Calculated properties

| crystal | space group | case | method | remark | result |
|---|---|---|---|---|---|
| thermal ALD of CoSi2 on Co/Si-terminated CoSi2(110) from Co(iPr-dad)2, then SiH2Cl2 | - | doses: 10 Pa for 2 s then 100 Pa for 10 s, with 5 s purges, iPr-dad: 1,4-diisopropyl-1,4-diazabutadiene | a mean-field microkinetic model on rev-vdW-DF2 (worse than guessing on published processes) | this model missed its lab check; the model has no sink for the precursor's carbon, so any that stays limits growth; some by-products' volatility is assumed; saturation is unsure, as dense layers rebuild the surface; no growth of CoSi2, with solid Si3N4 favoured; that may be false, as this functional puts deposition too far uphill; not yet steady | net growth per cycle of cobalt at a deposition temperature of 200 °C 0.00 atoms/nm²; net growth per cycle of silicon at a deposition temperature of 200 °C 0.00 atoms/nm²; net growth per cycle of cobalt at a deposition temperature of 300 °C 0.00 atoms/nm²; net growth per cycle of silicon at a deposition temperature of 300 °C 0.0058 atoms/nm² |
| ZrO2 | P42/nmc | Cd on Zr's site | DD-RSH-CAM | - | distance between Cd and its nearest neighbor O in the 0 charge state 2.20 Å; Cd displacement from the ideal lattice site, charge state 0 0.11 Å; distance between Cd and its nearest neighbor O in the -2 charge state 2.23 Å; Cd displacement from the ideal lattice site, charge state -2 0.00 Å |
| 4H-SiC | P63mc | Al on Si's site next to interstitial O, 4H polytype, charge +1, Cs symmetry, local vibrational mode: the 3rd highest of 4, mainly a stretch of Si-O, in a phonon gap | PBEsol at r2SCAN's lattice | its lab check passed, but had no case like this | mode frequency (harmonic) 674 1/cm |
| C on O's site with added H near the interface of amorphous HfO2 on amorphous InGaZnO4 | - | 3.1 Å into the amorphous InGaZnO4 from interface 1 | TASK | one site in one model; the glass itself may hold the carrier; the passivant doesn't stay bonded at the defect; includes a wider rearrangement of the stack; its depth differs with its charge; the same calculation in HSE06 missed its lab check | ε(+3/-1) − E_VBM, a-InGaZnO4 2.16 eV |
| SiO2 on the polar planes of GaN | - | N atom (bonded to 4 Ga at 1.96 to 2.00 Å; 2.9 Å from the defect's centre; 1.6 Å into the GaN from the interface at the Ga face (0001) of GaN) at an N vacancy (charge -1; 3.9 Å into the GaN from the interface at the Ga face (0001) of GaN) in a stack | HSE06 ΔSCF | atoms' shifts narrowly missed their lab check; one small model of the interface | N 1s CLS vs. the mean BE in the defect-free GaN interior -0.60 eV |
| ZnTe | F-43m | in tension along [100], other stresses relaxed | r2SCAN meta-GGA | past the first instability in r2SCAN | true tensile stress at 30% strain 14.8 GPa; true tensile stress at 32.5% strain 15.6 GPa; true tensile stress at 35% strain 16.2 GPa; true tensile stress at 37.5% strain 16.7 GPa; true tensile stress at 40% strain 17.0 GPa; true tensile stress at 42.5% strain 17.1 GPa |
| interstitial H atom close to the interface between SiO2 and Si(001) (model no. 3) | - | site in a-SiO2 at 1.3 Å from interface no. 1, coordinated by 1 Si in the +1 state and by 1 Si in the -1 state | r2SCAN meta-GGA | one site in one model; shallow levels aren't counted | stable defect charge state q from VBM to CBM of Si 1 e |
| rutile SnO2 | P42/mnm | interstitial Cu, charge +2, 1 unpaired electron | DFT (PBEsol) | - | shortest Cu–O distance around Cu (×2) 1.86 Å; k_stretch(Cu–O) for the 2 nearest O atoms 13.0 eV/Å²; interatomic distance r(Cu–O) to the 3rd through 6th closest O atoms 2.22 Å; k_stretch(Cu–O) for the 3rd–6th nearest O 0.9 eV/Å²; shortest Cu–Sn distance around Cu (×2) 2.64 Å; k_stretch(Cu–Sn) for the 2 nearest Sn atoms 5.3 eV/Å² |
| amorphous In-Zn oxide (In:Zn = 5:1) | - | O atom (bonded to 3 In and 1 Zn; 3.29 Å from the defect) at an O vacancy (charge +2; the missing O was bonded to 3 In; nearest metals In at 2.3 Å, In at 2.5 Å, In at 3.0 Å, In at 3.6 Å and In at 3.7 Å) | r2SCAN meta-GGA | not checked against measurements; a learned potential made the glass; includes a lasting rearrangement of the glass; without the cell's charged background, about 0.2 eV higher per unit of positive charge; with the core hole its sign may differ | initial-state contribution to the O 1s binding energy shift from the average over O atoms in the defect-free film 0.55 eV; initial-state ΔBE(O 1s) vs. the same atom without the defect -0.32 eV |
| wurtzite CdSe (P63mc) with an In-for-Cd substitution level of 1.39%, 2.4×10²⁰ per cm³ | - | neutral dopant repeated periodically, cell clamped at the dopant-free r2SCAN+rVV10 lattice, SO coupling ignored | r2SCAN meta-GGA | the same calculation in HSE06 missed its lab check | theoretical band gap change of the undoped host at the same electron concentration in a jellium background -0.007 eV; absorption-edge blueshift for the pristine host with as many added electrons and a uniform compensating background 0.900 eV; electron effective mass from the plasma frequency (undoped host in jellium, same n) 0.260 m₀; unscreened ω_p of the jellium-compensated pristine host at equal electron concentration 1.14 eV |
| gas-phase addition MoO2(acac)2 + SiH4 → Mo(SiH3O)(acac)2(OH) | - | acac: acetylacetonate | transition-state theory with Eckart tunneling on PBE0-D3(BJ)//ωB97X-D3(BJ) (ωB97X-V for some structures) | not checked against measurements; needs a change of spin, so may be far slower; may be far slower at low pressure; a path in another spin may be far faster | log10 k (k in cm³ molecule⁻¹ s⁻¹, 100 °C, singlet path, high-pressure limit) -29.1; log10 k (k in cm³ molecule⁻¹ s⁻¹, 200 °C, singlet path, high-pressure limit) -26.0; log10 k (k in cm³ molecule⁻¹ s⁻¹, 300 °C, singlet path, high-pressure limit) -23.8; log10 k (k in cm³ molecule⁻¹ s⁻¹, 400 °C, singlet path, high-pressure limit) -22.3 |
| gas-phase reaction MoH2Cp2 + Si(OCH3)(OSiH3)3 → MoH(CH3O)Cp2 + SiH(OSiH3)3 | - | second reactant: a molecular model of a methoxy group; surface modeled: silica | PW6B95-D3(BJ)//ωB97X-D3(BJ) | not checked against measurements | 298 K activation enthalpy for the singlet channel measured from the separated-reactant asymptote 162.1 kJ mol⁻¹ |